Computed values

When C19H16BrNO (P21, No. 4) is calculated with r2SCAN+rVV10, the number of electrons in occupied 2p states per C atom is 2.8, the VBM-referenced center of mass of the occupied C 2p partial DOS is -5.05 eV, the number of electrons in occupied 1s states per H atom is 0.7, the VBM-referenced center of mass of the occupied H 1s partial DOS is -6.25 eV, the number of electrons in occupied 2p states per O atom is 4.6 and the VBM-referenced center of mass of the occupied O 2p partial DOS is -4.31 eV.